First-principles data

compound; system; functional; remark; s-projected atomic spin population (PAW sphere) [electrons]; p spin population ρ_p inside the atom's PAW sphere [electrons]; d spin density integrated over the atom's PAW sphere [electrons]
amorphous InGaZnO4 (a-InGaZnO4); "Ga atom (neighbours O at 1.79, 1.83 and 1.88 Å; nearest metal Zn at 2.91 Å; 1.81 Å from the defect) at an O vacancy (charge +1; the missing O was bonded to 1 In, 1 Ga and 1 Zn; nearest metals Ga at 1.8 Å, In at 2.1 Å, Zn at 2.7 Å, Zn at 3.0 Å and Ga at 3.4 Å)"; LAK on r2SCAN geometries; "a learned potential made the glass; this form is never the stable one in HSE06"; 0.041; 0.057; 0.015